Computed values

According to MACE-MPA-0 (machine-learned potential), neutral V_O (next to 1 Cd and 3 Zn) in CdZnO2 (P3m1) (32-atom simulation cell, with respect to the elemental phases) has a defect formation enthalpy ΔHf of 3.71 eV. According to SevenNet-0 (machine-learned potential), neutral V_Th in ThRu2B2 (Fddd) (30-atom simulation cell, with respect to the elemental phases) has a defect formation enthalpy ΔHf of 3.52 eV.